Calculated properties

Compound & Symmetry & Method & Mean density of states in a window of roughly ±0.2 eV centred on E_F [states/eV per atom] \\
\hline
TaNbC2 & I41/amd & BEEF-vdW & 0.352 \\